Computed values

We ran PBEsol on Bi2Sb4O8Te (space group P-1, triclinic) and found that its CBM effective mass is 0.61 m0.

When RbMgAgTe2 (space group I-4m2) is calculated with r2SCAN, the CBM effective mass is 0.19 m0.

We ran PBEsol on Sr3SbBr3 (space group Pm-3m, cubic) and found that its CBM effective mass is 0.36 m0.

We ran MS1 on InAlPSb (space group Pmc21) (remark: doubtful) and found that its CBM effective mass is 0.29 m0.

We ran r2SCAN+D4 on BaHBr2 (space group P2/m, monoclinic) (remark: doubtful) and found that its CBM effective mass is 0.55 m0.

When InB4NP4 (space group R3m) is calculated with SG4 (remark: doubtful: the gap is so narrow that the bands may be inverted), the CBM effective mass is 0.37 m0.

We ran TASK on AgAlSe2O8 (space group C2/m, monoclinic) and found that its CBM effective mass is 0.58 m0.

We ran LDA on Na2MnSnI6 (space group R3) and found that its CBM effective mass is 0.80 m0.

When SrCa2Cd3O6 (space group C2/m, monoclinic) is calculated with r2SCAN, the CBM effective mass is 0.30 m0.

When Ca3AsIBr2 (space group P4/mmm) is calculated with PBEsol, the CBM effective mass is 0.32 m0.

We ran LDA+U on NaLi2VO4 (space group I-42m) and found that its CBM effective mass is 2.00 m0.

We ran LDA on Li2CaOS (space group P4/mmm) and found that its CBM effective mass is 0.41 m0.

When KCuS (space group Pnma, orthorhombic) is calculated with HSE06, the CBM effective mass is 0.57 m0.

When SbAsTeSe2 (space group Cm) is calculated with r2SCAN+D3(BJ), the CBM effective mass is 0.17 m0.

We ran r2SCAN+D3(BJ) on ordered Cs0.75K0.25H (space group Pm-3m, cubic) and found that its CBM effective mass is 0.53 m0.

When ordered In0.5Al0.25Ga0.25S0.5Se0.5 (space group Pm, monoclinic) is calculated with rVV10, the CBM effective mass is 0.12 m0.

When TlNbO4 (space group P2/c, monoclinic) is calculated with TASK, the CBM effective mass is 0.85 m0.

When TaNbP2O10 (space group Amm2) is calculated with HISS, the CBM effective mass is 2.09 m0.

When ordered MoS1.2Se0.8 (space group Cm, monoclinic) is calculated with rVV10 (remark: doubtful), the CBM effective mass is 0.71 m0.

We ran PBEsol on FrLuS2 (space group P63/mmc, hexagonal) and found that its CBM effective mass is 0.42 m0.

When Sr2AuP (space group R-3m, rhombohedral) is calculated with r2SCAN, the CBM effective mass is 0.27 m0.

When CeNI (space group P4/nmm, tetragonal) is calculated with r2SCAN+rVV10 (remark: doubtful), the CBM effective mass is 6.53 m0.

We ran PBEsol on ordered KNa0.5Li0.5S0.5Se0.5 (space group Pmm2, orthorhombic) and found that its CBM effective mass is 0.28 m0.

We ran LDA on NaAlSnTe3Se (space group P1) and found that its CBM effective mass is 0.38 m0.